First-principles data

O vacancy with Mg in place of Hf beside it near the interface of amorphous HfO2 on amorphous InGaZnO4, at a depth of 0.0 Å in amorphous HfO2 from interface 1 | HISS (remark: one site in one model; includes a wider rearrangement of the stack; a lower structure may be missing; a hybrid's energy for a metal is a doubtful reference; not checked against measurements) | passivation reaction energy (negative if exothermic) exchanging atoms with hcp Mg and hcp Hf (Fermi level at mid-gap of amorphous InGaZnO4): 6.77 eV